Calculated properties

Compound & Symmetry & Method & Highest zone-centre vibration of the computed cell [cm⁻¹] \\
\hline
Rb$_3$AgMg$_4$Sb$_4$ & I4mm & DFT-PBEsol & 297.3 \\